DFT results

[r2SCAN] single interstitial Ir atom in a-GeS2, charge +1, mean over cells' lowest sites (remark: this method missed its lab check; a learned potential made the glass; the guest binds to a flaw of the glass in some cells): distance from Ir to its nearest atom = 2.34 Å